formula	space group	case	functional	remark	result
CHF3 adsorbed on bare hexagonal La2O3(0001)	-	coverage 0.83 per nm², intact	rev-vdW-DF2//r²SCAN+rVV10	not checked against measurements	adsorption energy (negative if bound) -0.27 eV
elementary step CH3CH(CH3)OH* ⟶ CH3CH(CH2)OH* + H* on a Ru(0001) surface precovered with 4-isopropyltoluene at 0.6 nm⁻²	-	1.59 nm² cell, cymene: p-cymene	r²SCAN+rVV10//rev-vdW-DF2	the same calculation in rev-vdW-DF2 missed its lab check on clean surfaces' barriers; any barrier to entering the layer is left out	Ea,app (from the gas-phase reactant) -0.36 eV
wurtzite aluminum nitride	P63mc	Zr–vacancy complex (Zr_Al–V_Al), charge +1, spin 3/2, about Cs symmetry, nucleus: N with 3 Al at 1.87 to 1.89 Å, with the most spin, mean of 2 alike	HSE06	the ground state is unsure	¹⁴N A-tensor eigenvalue of smallest magnitude -3.06 MHz; ¹⁴N principal hyperfine coupling constant (middle by magnitude) -3.12 MHz; principal ¹⁴N hyperfine coupling constant of largest magnitude 34.5 MHz; core-polarization contribution to the ¹⁴N isotropic hyperfine coupling constant -12.5 MHz
WZ Al0.67Sc0.33N(0001) between (0001)-oriented ruthenium plates with no voltage across them	-	8 cation planes thick, ordered alloy with zigzag chains of the rarer cation, hcp Ru strained to fit the film, abrupt single-domain model, with 1 N added for each outermost cation at its top interface, polarized away from the top interface	HSE06 band edges on the r²SCAN+rVV10 line-up	this method missed its lab check	electron injection barrier at the electrode from which the polarization points away 2.82 eV; φBn at the interface where P points from the film into the electrode 1.93 eV; hole Schottky barrier height with polarization pointing away from the interface 1.19 eV; p-type SBH (polarization into the interface) 2.09 eV
Mn-doped InGaZnO4 (R3m, 11.1% of Zn sites substituted, 1.4×10²¹ cm⁻³)	-	crystal with Ga and Zn in separate layers, periodic array of neutral dopants, at the undoped r2SCAN lattice, no spin-orbit coupling	HSE06 on r²SCAN geometries	not checked against measurements; the valence band edge is ill-defined	calculated mean energy of the 2nd-lowest spin-majority impurity band within the band gap above the VB edge 1.01 eV; calculated E_min − E_VBM of the second-lowest majority-spin impurity band in the gap 0.93 eV; calculated top edge of the second-lowest spin-majority impurity band in the band gap relative to the valence band maximum 1.07 eV; fractional occupancy of the second-lowest impurity band in the band gap, majority spin 100 %; Mn character of the second-lowest majority-spin impurity band in the band gap 60 %; fraction of the second-lowest majority-spin in-gap impurity band localized on the neighbors of Mn 28 %
the third transition state in the aqueous cleavage of the Si-Ge bond of Si(SiH3)2(OH)-GeH3 (a cluster model of SiGe) by OH⁻	-	3 further explicit waters, etchant at 1 mol/L, associative path; at this point: H transfer	B3LYP-D4/C-PCM	-	Si–Ge distance to the leaving group 4.101 angstrom; magnitude of the imaginary wavenumber 1403 cm-1
indium zinc oxide (amorphous, 1 In per 3 Zn)	-	O atom (neighbours Zn at 1.95 Å (which has 5 O), Zn at 2.00 Å (4 O), In at 2.11 Å (5 O), In at 2.28 Å (5 O); 3.44 Å from the defect) at an O vacancy holding one H (charge -1; as H on metal; the missing O was bonded to 1 In and 3 Zn; nearest metals Zn at 1.9 Å, Zn at 2.0 Å, Zn at 2.1 Å, In at 2.2 Å and Zn at 3.1 Å)	HSE06 on r²SCAN geometries	such values missed their lab check; a learned potential made the glass; it may ionize in a larger cell; metals trap two of the electrons, and in HSE06 such forms are almost never as stable as charge +1	electric quadrupole coupling constant C_Q of the O-17 nucleus 2.02 MHz; asymmetry ηQ of the quadrupole coupling tensor 0.26
α-cristobalite SiO2(101) with 4.9 single silanols per nm²	-	band of the O-H stretch of weakly hydrogen-bonded OH bonded to Si (the higher in wavenumber of 2 such; 2 modes per cell) at the reacting site before the step Ru(chd)(CO)3 → Ru(chd)(CO)2* + CO (chd = 1,3-cyclohexadiene), 1.6 nm² cell	PBEsol	not checked against measurements; rough, from few k-points	IR band intensity per simulation cell (sum over both field directions parallel to the surface) 810 km/mol
reaction Ru(acac)2(CO)2* → Ru(acac)(CO)2* + acac* on Al-terminated RuAl(100) precovered with 4.3 C2H5 per nm²	-	1.61 nm² cell, acac: acetylacetonate	r²SCAN+rVV10//rev-vdW-DF2	the same calculation in rev-vdW-DF2 missed its lab check on clean surfaces' barriers; the clean surface was searched harder than the layer; only an estimate, as no saddle converged; it binds differently on the clean surface	ETS(covered) − ETS(clean), both relative to the gas phase 2.34 eV
interstitial O atom in the vicinity of the SiO2/Si3N4 interface	-	1.4 Å into the amorphous Si3N4 from interface 2, bonded to 2 Si at charge +2, bonded to 2 Si at charge -2, Fermi level at the VBM of amorphous Si3N4, against O2 molecules	HSE06	one site in one model; its depth differs with its charge; not checked against measurements	formation energy of the defect with charge q = -1 2.15 eV; formation energy of the defect with charge q = -2 2.83 eV
clean rutile TiO2 (110) surface	-	ordered monolayer of the thiol C6H5F9S (R-SH → RS* + H*, R = 1H,1H,2H,2H-perfluorohexyl, H* on a surface anion)	optB88-vdW on rev-vdW-DF2 geometries	not checked against measurements; sensitive to the slab's thickness; a small difference, which magnifies errors	ΔE per added molecule (2.09 → 2.61 molecules/nm², ΔE < 0 favorable) -1.2 eV
indium zinc oxide (amorphous, 5 In per 1 Zn)	-	In atom (bonded to 6 O at 2.07 to 2.63 Å), defect-free, quenched sample 5	LAK on r²SCAN geometries	such values missed their lab check, which had only other elements; a learned potential made the glass	quadrupole coupling constant C_Q of ¹¹⁵In -200 MHz
hydroxylated wurtzite ZnO(10-10) with 3.0 terminal OH, 3.0 bridging OH and 3.0 H2O per nm²	-	reaction O-H* + Ti(OiPr)4 → O-Ti(OiPr)3* + iPrOH (first ligand exchange), 1.34 nm² cell	ωB97M-V//r²SCAN+rVV10	r2SCAN+rVV10 missed its lab check on barriers; the path ends above the lowest product, and the step's own rise may be far lower	overall barrier height, largest energy difference between any state and a later, higher one, counting desorption 1.59 eV
3C-SiC	F-43m	interstitial H, net spin 1 μB at charge 0 and 0 μB at charge -1, in a metastable form at charge 0	DD-r²SCAN + one-dimensional multiphonon theory with HSE06 coupling	one charge is never the lowest (negative U); such values missed their lab check badly, and real capture can be far faster	direct MPE electron capture cross section at 300 K (initial charge 0) 4.5e-17 cm²
HBr-modified Si(100) (6.8 HBr nm⁻² added to the bare p(2×2) buckled-dimer surface)	-	recoil ejection of SiHBr2 from the surface, kick along the outward normal to the group SiHBr2 as a whole, which has 1 Si-Si bond to the surface and whose Si lies 1.29 Å below the highest atom, 1.18 nm² cell at 0 K	r²SCAN molecular dynamics	this method missed its lab check on differences between elements' cohesive energies; the threshold for a recoil of one of its atoms alone could be quite different	threshold recoil energy 3.47 eV; ratio of threshold recoil energy to frozen-atom removal energy 1.29
hydroxylated α-Al2O3(0001), with 15.3 bridging OH per nm²	-	reaction O-BCl2* + H2O → O-BCl(OH)* + HCl (co-reactant's ligand exchange; following O-H* + BCl3 → O-BCl2* + HCl; the grafted B is bonded to one O of the surface), 1.37 nm² cell	RPBE//r²SCAN+rVV10	not checked against measurements	E_ads before reaction (negative = bound) -0.26 eV; E(separated products) − E(separated reactants) -0.50 eV; ΔE_rxn (separated reactants → separated products, best site found) -0.62 eV; energy of reaction with all products still adsorbed, relative to the isolated reactants -0.58 eV; desorption energy of the gas-phase product 0.07 eV